Calculated properties

We ran PET-MAD on the (101) Ga4Ti2Zr surface (I4/mmm, No. 139) and found that its MLIP molecular adsorption energy of N2 (MLIP-relaxed structures) is -0.89 eV.

When the (010) Sn6CoY2 surface (Cmmm, No. 65) is calculated with RPBE, the DFT-RPBE adsorption energy E_ads of H is -0.04 eV.